- InGaZnO$_{4}$ in a low-density amorphous state at 5.53 g/cm³, 24 Ga atoms, defect-free, quenched sample 1: LAK on r2SCAN geometries (remark: such values missed their lab check; a learned potential made the glass) mean size of the quadrupole coupling C_Q of ⁷¹Ga (over all) 15.5 MHz, mean size of the quadrupole coupling C_Q of ⁷¹Ga (over the 20 bonded to 4 O) 15.2 MHz, mean size of the quadrupole coupling C_Q of ⁷¹Ga (over the 4 bonded to 5 O) 17.1 MHz
- low-cristobalite SiO$_{2}$(101) with 4.9 single silanol groups per square nanometre, reaction O-Hf(NEtMe)3* + O → O-HfO(NEtMe)2* + NEtMe (ligand's substitution by a radical; following O-H* + Hf(NEtMe)4 → O-Hf(NEtMe)3* + HNEtMe; the grafted Hf is bonded to one O and one OH of the surface), 1.63 nm² cell: r2SCAN+rVV10 length of the new Hf-O bond in the product 1.84 Å